First-principles data

Compound; Symmetry; Case; Functional; Result; lab value
tetragonal SrSc2ThO6; P4/nbm, no. 125; -; r2SCAN; "theoretical density 6.40 g cm⁻³; atomisation energy per atom 7.02 eV per atom"; -
RbTlBr3; C2/m; -; r2SCAN+rVV10; "theoretical density 5.29 g cm⁻³; energy relative to the most stable decomposition products 58 meV/atom; atomisation energy per atom 2.73 eV per atom"; -
hexagonal LiRaBi; P63/mmc, no. 194; -; r2SCAN+rVV10; "theoretical density 6.91 g cm⁻³; energy relative to the most stable decomposition products -62 meV/atom; atomisation energy per atom 2.89 eV per atom"; -
tetragonal NaW2O6; P4/mmm, no. 123; -; r2SCAN+U; "theoretical density 7.14 g cm⁻³; energy relative to the most stable decomposition products -3 meV/atom; total density of states (TDOS) at E_F 0.12 per eV per atom"; -
monoclinic Ba2PdPt2B2; C2/m, no. 12; -; r2SCAN; "theoretical density 10.07 g cm⁻³; energy relative to the most stable decomposition products 94 meV/atom; atomisation energy per atom 5.17 eV per atom; total density of states (TDOS) at E_F 0.40 per eV per atom"; -
cubic LiTaOsSn; F-43m, no. 216; -; r2SCAN; "theoretical density 13.07 g cm⁻³; atomisation energy per atom 5.57 eV per atom"; -
rhombohedral Ag2Y2SnTe5; R3m, no. 160; no spin; r2SCAN; "theoretical density 5.92 g cm⁻³; atomisation energy per atom 3.76 eV per atom"; -
tetragonal MgIn2Te4; I-42m, no. 121; -; r2SCAN+rVV10; "theoretical density 5.17 g cm⁻³; energy relative to the most stable decomposition products -7 meV/atom; atomisation energy per atom 3.05 eV per atom"; density = 5.39 g/cm³ (β-Cu2HgI4 type)